4H-CSi, substitutional B impurity at the C site complexed with a C vacancy ($\mathrm{B_{C}}$–$\mathrm{V_{C}}$), 4H polytype, charge 0, spin 1/2, on the quasi-cubic site of C and the quasi-cubic site of C, about C1 symmetry, nucleus: Si with 3 C at 1.87 to 1.92 Å, 3.21 Å from the atom with the most spin / DD-PBE0 on HSE06 geometries (remark: the isotropic part lacks core polarization) / ²⁹Si isotropic hyperfine coupling constant -172 MHz / b(²⁹Si) (A∥ = a + 2b) -19.4 MHz
strained H:Si(001)-2×1 (ε$_∥$ = −1.5%), neutral Sn atom on Si's site, 2.29 nm² cell / r2SCAN+rVV10 / Hirshfeld charge of the Sn atom (in the sixth atomic layer) 0.08 e / Hirshfeld charge of the Sn atom (in the ninth atomic layer) 0.08 e
RuOF$_4$ + NH$_3$ + H$_2$ thermal ALD of Ru on an Ru(0001) substrate, reactants dosed in the order listed, doses: 10 Pa for 2 s then 100 Pa for 10 s then 100 Pa for 10 s, with 5 s purges / a mean-field microkinetic model on RPBE//rev-vdW-DF2 (worse than guessing on published processes) (remark: this model missed its lab check; depends on steps whose barriers are unknown; no growth of Ru, with solid RuO2 favoured; that may be false, as this functional puts deposition too far uphill) / net growth per cycle (GPC) of Ru at 100 °C 0.00 atoms/nm²
2H-Se$_2$W, substitutional C impurity at the W site ($\mathrm{C_{W}}$), in the growth that favours it most, with chemical potentials relative to the elements of 0 eV for C and -1.83 eV for W / r2SCAN+rVV10 with HSE06 band edges (remark: not checked against measurements) / energy of formation for net charge +1 with the electron chemical potential at the VBM 5.21 eV / energy of formation for net charge 0 with the electron chemical potential at the VBM 5.30 eV / energy of formation for net charge -1 with the electron chemical potential at the VBM 6.00 eV / energy of formation for net charge -2 with the electron chemical potential at the VBM 7.08 eV / energy of formation for net charge -3 with the electron chemical potential at the VBM 8.85 eV / defect formation energy at mid-gap 5.25 eV
C_O substitutional defect in the TiN(001)/m-HfO$_2$(010)/TiN(001) heterostructure with 3.7 O/nm² in excess, 2.2 Å from the electrode's outer plane at interface 1, at a site bonded to 2 Hf + 1 Ti, 9.4×10¹³ per cm² / PBEsol (remark: one site in one model; only its sign was checked against measurements) / ΔSBH for electrons (positive = increase in effective work function) 0.20 eV
cubic O$_3$Y$_2$, substitutional N impurity at the O site complexed with an Y vacancy ($\mathrm{N_{O}}$–$\mathrm{V_{Y}}$), in its lowest form at each charge / HSE06 (remark: the supercell may bias an open shell's anisotropy; its two charges lie on unlike sites or axes; not checked against measurements) / Fermi level above E$_V$ at which the stable charge state changes between +1 and 0, for a hydrostatic volume change of -1.5% 2.526 eV / Fermi level above E$_V$ at which the stable charge state changes between +1 and 0, for a hydrostatic volume change of +1.5% 2.402 eV / thermodynamic transition level +1/0 above the valence band edge for -2% biaxial strain on (001), in the most stable defect orientation 2.526 eV / thermodynamic transition level +1/0 above the valence band edge for +2% biaxial strain on (001), in the most stable defect orientation 2.285 eV / CTL (+1/0) from the valence band edge at -1% strain, [110] uniaxial loading, most favourable orientation 2.448 eV / CTL (+1/0) from the valence band edge at +1% strain, [110] uniaxial loading, most favourable orientation 2.414 eV
pristine W(110), reaction Hf(MeCp)2Me(OMe) → C14H19HfO* + H* (by C-H scission; Hf(MeCp)2Me(OMe) = methoxo(methyl)bis(methylcyclopentadienyl)hafnium) at a full inhibitor layer of 3-hexyne (bound by hexyne → C6H9* + ½ H2; 3.4 per nm²), less one molecule per cell,, 1.48 nm² cell / r2SCAN+rVV10 (remark: an unconfirmed saddle) / d$_{TS}$(C–H), reacting atoms 1.64 Å / d$_{TS}$(H–W), reacting atoms 1.87 Å / d$_{TS}$(C–W), reacting atoms 2.48 Å
the gas-phase reaction Zn(OtBu)2 → Zn(OtBu) + OtBu / a collision-limit estimate on r2SCAN-D4//PBE0-D3(BJ) (remark: not checked against measurements) / upper limit of log10 k∞ (k∞ in s⁻¹) at 200 °C -17.9 / upper limit of log10 k∞ (k∞ in s⁻¹) at 300 °C -11.3 / upper limit of log10 k∞ (k∞ in s⁻¹) at 400 °C -6.6
RhCl(PF3)2 adsorbed on CH3-precovered Rh(111) with 6.4 CH3 per nm², slab area 1.57 × 10⁻¹⁴ cm² per cell / RPBE//rev-vdW-DF2 (remark: the same calculation in rev-vdW-DF2 missed its lab check on clean surfaces; it may split as it lands) / change in E$_{ads}$ with respect to the pristine surface (positive = less strongly bound) 0.97 eV
the gas-phase dissociative ionization e⁻ + SnCl2(NH3) → SnCl2 + NH3⁺ + 2 e⁻ / CCSD(T)//ωB97X-D3(BJ) (remark: not checked against measurements) / minimum energy thermochemically required for the reaction at 0 K 11.03 eV
isolated V⁰–As⁰ atom pair, lowest electronic state found, relative to the separate atoms / scalar-relativistic LDA (remark: not checked against measurements) / interaction potential at an internuclear distance of 0.25 Å 8127.1 eV / interaction potential at an internuclear distance of 0.3 Å 5280.8 eV / interaction potential at an internuclear distance of 0.35 Å 3635.3 eV / interaction potential at an internuclear distance of 0.4 Å 2549.3 eV / interaction potential at an internuclear distance of 0.45 Å 1767.9 eV / interaction potential at an internuclear distance of 0.5 Å 1257.7 eV
isolated Li⁰–Mn⁰ atom pair, lowest electronic state found, classical scattering by the repulsive part of the potential, Mn striking Li at rest, by laboratory energy / scalar-relativistic r2SCAN (remark: not checked against measurements) / nuclear stopping cross section per target atom at a projectile energy of 892 eV 264 eV Å² / nuclear stopping cross section per target atom at a projectile energy of 2675 eV 392 eV Å² / nuclear stopping cross section per target atom at a projectile energy of 8916 eV 528 eV Å² / nuclear stopping cross section per target atom at a projectile energy of 26748 eV 591 eV Å²
Al3Ti (space group I4/mmm), randomly placed interstitial O atoms, D022 structure, 6.2 per 100 lattice sites, atoms at rest, averaged over directions / r2SCAN + Kubo-Greenwood on PBEsol geometries (remark: not checked against measurements) / residual (zero-temperature) resistivity 98.6 μΩ·cm / specific residual resistivity of the defects ρ$_0$/c 16 μΩ cm per % of sites
aqueous conversion of [MoO2(C2O4)2]²⁻ (distorted octahedral, singlet, ligand bound by 4 carboxyl O) to [MoO2(C2HO4)(C2O4)(OH)]²⁻ (octahedral, singlet, ligand bound by 3 carboxyl O, protonated at carboxyl O), balanced by liquid water; ligand, in any protonation state: oxalate / PBE0-D3(BJ)/SMD//B3LYP-D4 with no outer waters (remark: not checked against measurements) / change in standard Gibbs free energy at 25 °C 23.7 kJ mol⁻¹
interstitial O$_2$ in amorphous In-Ga-O (In:Ga = 1:5), at a site beside a void where it rests at charge 0 as a triplet O2 molecule, with O bonded to no metal, and O bonded to no metal / HSE06 (remark: a learned potential made the glass; not checked against measurements, and a related check on crystals missed; one site in one model) / effective correlation energy U 0.29 eV
the gas-phase dissociative ionization e⁻ + Sb(SiH3)3 → Sb(SiH3)2⁺ + SiH3 + 2 e⁻ / CCSD(T)//ωB97X-D3(BJ) (remark: not checked against measurements) / minimum energy thermochemically required for the reaction at 0 K 10.45 eV
amorphous Si3N4 with 4.3 NH2 and 4.3 NH per nm², reaction NH2* + HCOOH → O2CH* + NH3, 1.16 nm² cell / optB88-vdW//r2SCAN+rVV10 (remark: not checked against measurements; its edge-sharing tetrahedra may be unusually reactive; one patch of a glass that a learned potential made; the slab has a lower form) / final-state energy with products adsorbed, relative to reactants at infinite separation -0.79 eV / ΔE$_{rxn}$ (separated reactants → separated products) -0.47 eV / net reaction energy with reactants and products at infinite separation and the surface annealed -0.61 eV / byproduct desorption energy, E$_{des}$ 0.32 eV
bare bixbyite In2O3(111), ligand transfer O* + NbCl5 → O-NbCl4* + Cl*, which hands Cl to a top In atom (originally bonded to 5 O), 1.78 nm² cell / ωB97M-V//r2SCAN+rVV10 (remark: not checked against measurements; a higher saddle may lie on the way) / E$_a$ from the adsorbed state 1.02 eV / transition-state energy relative to the separated reactants -2.06 eV
amorphous indium gallium zinc oxide with an atomic ratio of In:Ga:Zn = 1:2:1, O atom (bonded to 1 Ga and 2 Zn; 2.35 Å from the defect) at an O vacancy (charge 0; the missing O was bonded to 1 In and 2 Ga; nearest metals Ga at 1.4 Å, In at 1.7 Å, Ga at 2.9 Å, Zn at 3.3 Å and Ga at 3.4 Å) / r²SCAN (remark: not checked against measurements; a learned potential made the glass; with the core hole its sign may differ) / initial-state O 1s binding energy relative to the average for oxygen in the defect-free film -0.14 eV / initial-state ΔBE(O 1s) vs. the same atom without the defect 0.26 eV
gas-phase dissociative electron attachment e⁻ + NEtMe2 → NEtMe⁻ + CH3, parent molecule: ethyldimethylamine / r2SCAN-D4//ωB97X-D3(BJ) (remark: not checked against measurements) / minimum energy thermochemically required for the reaction at 0 K 2.34 eV
zinc-blende GaP (space group F-43m), Mn on Ga's site, in its lowest form at each charge / HSE06 (remark: not checked against measurements) / hydrostatic strain-induced shift in formation energy for charge state q = 0 at ΔV/V = -1.5% 22 meV / hydrostatic strain-induced shift in formation energy for charge state q = 0 at ΔV/V = +1.5% -24 meV / formation energy relative to the unstrained crystal at -2% biaxial strain in the (001) plane, most stable orientation, defect charge 0 -54 meV / formation energy relative to the unstrained crystal at +2% biaxial strain in the (001) plane, most stable orientation, defect charge 0 -168 meV / change in defect formation energy at +1% strain under uniaxial stress along [110] for charge state 0, most favorable orientation -41 meV
CaF$_2$ (space group #225), substitutional O impurity at the F site complexed with H in an interstitial position ($\mathrm{O_{F}}$–$\mathrm{H_{i}}$), charge 0, C3v symmetry, local vibrational mode: the 2nd highest of 2, a bend or wag of H across its bond to O, 2-fold degenerate / r²SCAN / mode kinetic energy fraction on the defect H 0.95
adsorbed antimony cluster of 4 atoms on the clean Ti-terminated TiN(111) surface, lowest form found, unreacted with the surface / RPBE (remark: the same calculation in r2SCAN+rVV10 missed its lab check; the slab's magnetism may be an artefact) / cluster binding energy per atom with respect to atoms in vacuum (> 0 if bound) 4.19 eV / fragmentation energy into adsorbed clusters of 2 and 2 atoms 0.13 eV
HF-induced Si-Br cleavage in Si(SiH$_3$)$_3$-Br (halogen-etched Si cluster model, aqueous), 3 further explicit waters, etchant at 1 mol/L, associative path / LC-ωPBE-D3(BJ)/SMD//B3LYP-D4 (remark: this method missed its lab check; the change with temperature is unreliable; rough, as its top isn't a saddle) / common logarithm of the transition-state theory (TST) rate per bond per second in 1 molar etchant at 80 °C 4.7
Al(OiPr)3 adsorbed on bare Cu(111), coverage 0.67 per nm², intact / rev-vdW-DF2 / d$_{min}$(Al_ads-Cu_surf) 2.42 Å
4-layer stack of InSe in AbbA CaaC BccB CbbC stacking, sites lettered from the bottom, anions in capitals / LDA (remark: not checked against measurements; the LDA lacks long-range dispersion) / E$_b$ per interface 10.07 meV Å⁻²
cyclo[CH$_2$CH$_2$CHCHCH$_2$CHCHCH]* → cyclo[CH$_2$CHCHCHCH$_2$CHCHCH]* + H* on θ-CuAl$_2$(001) with Al termination / rev-vdW-DF2 (remark: not checked against measurements) / Δ$_r$E for separately adsorbed species 0.28 eV
reaction NbCl$_2$⁺(g) → NbCl(g) + Cl⁺(g) / ωB97M-V//ωB97X-D3(BJ) (remark: not checked against measurements) / reaction energy for dissociation at 0 K 9.97 eV
gaseous CFCl2I, name: dichlorofluoroiodomethane / CCSD(T)//ωB97X-D3(BJ) / vertical ionisation energy (VIE) 10.04 eV / adiabatic ionisation potential (AIP) 9.95 eV
gas-phase dissociative attachment (e + Ni(CO)$_2$(OH$_2$) → H$_2$O + Ni(CO)$_2$⁻) / B2GP-PLYP-D3(BJ)//ωB97X-D3(BJ) (remark: not checked against measurements; the double hybrid and the other functionals disagree; spin-contaminated) / minimum energy thermochemically required for the reaction at 0 K 2.09 eV
gaseous ZnBr2, name: zinc dibromide / CCSD(T)//ωB97X-D3(BJ) / vertical ionisation energy (VIE) 10.85 eV
reaction of adsorbed MoH with adsorbed H to give adsorbed Mo and adsorbed H$_2$ on the (111) surface of molybdenum / harmonic transition-state theory on RPBE//rev-vdW-DF2 (remark: a lower minimum lies just before the saddle; only an estimate, as no saddle converged) / common logarithm of the rate constant of the forward reaction in s⁻¹ per site, at 200 °C and unit coverages 2.7 / common logarithm of the rate constant of the forward reaction in s⁻¹ per site, at 300 °C and unit coverages 4.7 / common logarithm of the rate constant of the forward reaction in s⁻¹ per site, at 400 °C and unit coverages 6.1